Simulation summary

Q: What does HSE06 ΔSCF give for a Zr atom (bonded to 7 O at 2.06 to 2.28 Å; 3.3 Å from the defect's centre; 4.9 Å into the amorphous ZrO2 from the other interface) at interstitial H (charge +1; 5.1 Å into the amorphous ZrO2 from the interface) in a stack of all-amorphous ZrO2-on-Al2O3 stack (remark: atoms' shifts narrowly missed their lab check; one small model of the interface; includes a wider rearrangement of the stack)?
A: The E_B(Zr 3d, with defect) − E_B(Zr 3d, same atom without defect) is 0.06 eV.

Q: What does PBEsol ΔSCF on r2SCAN geometries give for Y on Zr's site next to interstitial H in monoclinic ZrO2 (P21/c) (charge 0, atom: Zr with 7 O at 2.09 to 2.20 Å and 1 H at 2.36 Å, 2.4 Å from the defect) (remark: such values missed their lab check, which had only other elements)?
A: The Zr 3d core-electron binding energy shift (ΔCEBE) relative to the pristine lattice is 0.14 eV.

Q: What does r2SCAN ΔSCF give for a Zr atom (bonded to 4 O at 1.99 to 2.34 Å and 1 N at 2.11 Å; bonded to the added N; 2.3 Å into the orthorhombic Hf0.5Zr0.5O2 from the electrode's outer plane that the polarization points away from) at N on O's site (1.8 Å into the orthorhombic Hf0.5Zr0.5O2 from the electrode's outer plane that the polarization points away from) in a stack of metal–insulator–metal stack of o-Hf0.5Zr0.5O2 with W(001) as both electrodes (remark: atoms' shifts narrowly missed their lab check; one small model of the interface; without the defect, a final state screened by an electron from the metal, up to 1 eV under the poorly screened one; a final state screened by an electron from the metal, up to 1 eV under the poorly screened one)?
A: The E_B(Zr 3d, with defect) − E_B(Zr 3d, same atom without defect) is 0.46 eV.

Task: estimate the HSE06 ΔSCF result for a Zr atom (bonded to 1 H at 1.83 Å and 4 O at 1.97 to 2.18 Å; bonded to the added H; 1.1 Å into the amorphous SiO2 from the SiO2/ZrO2 interface nearest the channel's upper face) at interstitial H (charge -1; 2.7 Å into the amorphous SiO2 from the SiO2/ZrO2 interface nearest the channel's upper face) in a stack of ZrO2-on-SiO2 dielectric stack on the (001) surface of silicon (remark: atoms' shifts narrowly missed their lab check; one small model of the interface; a final state kept from drawing electrons into an empty level; includes this model's interface dipole).
Answer: Zr 3d binding energy shift relative to the average inside the defect-free amorphous ZrO2 -0.33 eV

Q: What does HSE06 ΔSCF give for a Zr atom (bonded to 6 O at 1.95 to 2.46 Å and 1 H at 1.98 Å; bonded to the added H; 1.4 Å into the amorphous ZrO2 from the interface) at interstitial H (charge -1; 3.1 Å into the amorphous ZrO2 from the interface) in a stack of all-amorphous ZrO2-on-SiO2 stack (remark: atoms' shifts narrowly missed their lab check; one small model of the interface)?
A: The Zr 3d binding energy shift relative to the average inside the defect-free amorphous ZrO2 is -0.35 eV.

Task: estimate the r2SCAN ΔSCF on HSE06 geometries result for a Zr atom (bonded to 6 O at 2.05 to 2.22 Å and 1 Cl at 2.40 Å; bonded to the added Cl; 1.7 Å into the orthorhombic Hf0.5Zr0.5O2 from the interface) at an O vacancy with added Cl (charge +1; 0.6 Å into the orthorhombic Hf0.5Zr0.5O2 from the interface) in a stack of Hf0.5Zr0.5O2 (orthorhombic, (100) orientation) on SiO2 (amorphous) (remark: atoms' shifts narrowly missed their lab check; one small model of the interface; the alloy is an ordered stand-in).
Answer: Zr 3d core-level binding-energy shift relative to the mean line inside the defect-free orthorhombic Hf0.5Zr0.5O2 0.09 eV

Task: estimate the PBEsol ΔSCF on r2SCAN geometries result for the Al_Sc-Zr_Sc associate in cubic Sc2O3 (charge -1, on the Sc site with 6 O at 2.12 Å and the Sc site with 6 O at 2.08 to 2.16 Å, atom: Zr with 6 O at 2.06 to 2.35 Å, part of the defect) (remark: such values missed their lab check, which had only other elements).
Answer: Zr 3d core-level shift with respect to Zr_Sc in the +1 charge state -1.70 eV